## Co2Na5S5 in I4mm
r2SCAN results
maximum spin moment within an atomic sphere: 2.19 μ_B
average spin splitting within 1 eV below the valence band maximum: 0.013 eV
average spin splitting within 1 eV above the conduction band minimum: 0.002 eV
energy difference E_non-AM − E_AM between the most stable non-altermagnetic and altermagnetic orders: 1.5 meV per magnetic atom

## TlNiC2O6 in R-3
r2SCAN+U shifted to the HSE06 gap results
RI at 589 nm (polarization ⊥ c): 2.24
n_c(589 nm): 2.12

## ScLiTeS4 in Imma
r2SCAN shifted to the HSE06 gap results
long-wavelength refractive index: 3.04
optical dielectric constant: 9.23
optical constant n at 589 nm: 4.04
zero-frequency electronic birefringence Δn(0): 0.169
optical birefringence at 589 nm: 0.508
threshold energy for direct absorption of 1 per micrometer: 2.07 eV

## VCaF4 in C2/c
r2SCAN+U results
valence band edge splitting ΔE_v between spin channels: 4.85 eV
fully spin-polarised energy range at the bottom of the conduction band: 0.48 eV

## CuTa2 in I4/mmm
r2SCAN results
Im ε_inter at ħω = 3 eV: 17
Im ε_inter at ħω = 5 eV: 12

## Ce2SiI2 in P-3m1
HSE06 results
theoretical band gap E_g: 0.55 eV

## C16H14N2O10 in P-1
r2SCAN+rVV10 results
theoretical minimum direct band gap: 2.25 eV

## Sm2Pm3PrN6 in C2/m
r2SCAN results
⟨q_Bader⟩(Pr): 1.84 e
⟨q_Bader⟩(Pm): 1.85 e
⟨q_Bader⟩(Sm): 1.86 e
⟨q_Bader⟩(N): -1.85 e

## CoMn2Si in I4/mmm
r2SCAN results
Drude plasma energy ħΩ_p: 3.05 eV
v_F,rms: 3.64 ×10⁵ m/s
ρλ: 20.2 ×10⁻¹⁶ Ω m²
plasma frequency along the direction where it is lowest: 2.76 eV
plasma frequency along the direction where it is highest: 3.18 eV
resistivity × MFP along the best axis: 18.7 ×10⁻¹⁶ Ω m²

## Al5Zn3Ba2 in Ibam
r2SCAN results
mean atomic volume: 22.6 Å3/atom

## Zn5NiTi4 in P4/mmm
r2SCAN results
mean atomic volume: 14.6 Å3/atom

## NaVO5P in P2_1/c
r2SCAN+U results
C11: 152 GPa
C12: 59.7 GPa
C13: 54.8 GPa
C22: 256 GPa
C23: 66.4 GPa
C33: 169 GPa